First-principles data

| compound | system | theory | remark | result |
|---|---|---|---|---|
| elementary step N2H4* ⟶ NH2NH* + H* on a Ru(0001) surface precovered with trimethylenemethane, C(CH2)3, at 2.9 nm⁻² | 1.02 nm² cell, tmm: trimethylenemethane | RPBE//rev-vdW-DF2 | any barrier to entering the layer is left out | transition-state energy referenced to the vapour-phase reactant 1.58 eV |
| the reaction Mo((CH3)3CN)2Cl2* → Mo(CH3C(CH2)(CH3)N)((CH3)3CN)Cl2* + H* on Mo(110) precovered with 3.4 C2H5 per nm² | 1.75 nm² cell | optB88-vdW//rev-vdW-DF2 | the same calculation in rev-vdW-DF2 missed its lab check on clean surfaces' barriers | transition-state energy referenced to the vapour-phase reactant -3.36 eV; transition-state energy relative to that on the clean surface, both referenced to the gas phase 1.37 eV |
| the reaction Ni(CH2CHCH2)(Cp)* → Ni(CH2CHCH2)* + (Cp)* on Ni-terminated δ-Ni2Si(100) (axes b < a < c) precovered with 2.9 N(CH3)2 per nm² | 1.05 nm² cell | optB88-vdW//rev-vdW-DF2 | the same calculation in rev-vdW-DF2 missed its lab check on clean surfaces' barriers; the barrier may be too high, as the path starts above the reactants' lowest state; the layer rearranges into a higher form than its reference, and a lower one may exist | transition-state energy referenced to the vapour-phase reactant -0.22 eV |
| reaction Rh(CH2CHCHCH2)(Cp)* → Rh(CH2CHCHCH)(Cp)* + H* on Rh(111) precovered with 7.6 CO per nm² | periodic surface cell of 1.57 square nanometres | rev-vdW-DF2 | this method missed its lab check on clean surfaces' barriers; only an estimate, as no saddle converged | transition-state energy referenced to the vapour-phase reactant -1.54 eV |
| reaction HI* → H* + I* on Ir(111) precovered with 1.9 (Cp) per nm² | periodic surface cell of 1.61 square nanometres | optB88-vdW//rev-vdW-DF2 | the same calculation in rev-vdW-DF2 missed its lab check on clean surfaces' barriers; the layer has a lower arrangement that the search missed; counts from the reactant's rearranged layer; the top may be too high, as its layer is in a higher form than the reactant's; any barrier to entering the layer is left out; the saddle is mainly another motion than the bond's breaking | transition-state energy referenced to the vapour-phase reactant -0.29 eV |
| the reaction MoOCl4* → MoCl4* + O* on Si-terminated tetragonal MoSi2(112) precovered with 19.4 Mo per nm² | 1.24 nm² cell | rev-vdW-DF2 | this method missed its lab check on clean surfaces' barriers; the barrier may be far too high, as the path may not begin at the reactant's lowest pose | transition-state energy referenced to the vapour-phase reactant -7.10 eV |
| decomposition of SiH2I2* to SiHI2* + H* on Ru/Si-terminated RuSi(110) in the CsCl structure type, preloaded with 12.3 O/nm² | periodic surface cell of 0.97 square nanometres | r2SCAN+rVV10//rev-vdW-DF2 | the same calculation in rev-vdW-DF2 missed its lab check on clean surfaces' barriers; the layer has a lower arrangement that the search missed; the surface itself rearranges; counts from the reactant's rearranged layer; the search may have missed a lower arrangement of the layer; may include a further rebuilding of the surface | transition-state energy referenced to the vapour-phase reactant 0.37 eV |
| reaction Ni(iPr-amd)2* → Ni(CH3CH(CH3)NC(CH2)NCH(CH3)CH3)(iPr-amd)* + H* on Ni/Si-terminated NiSi(111) precovered with 0.6 iPr-amd per nm² | 1.54 nm² cell, iPr-amd: N,N'-diisopropylacetamidinate | r2SCAN+rVV10//rev-vdW-DF2 | the same calculation in rev-vdW-DF2 missed its lab check on clean surfaces' barriers | transition-state energy referenced to the vapour-phase reactant -1.41 eV |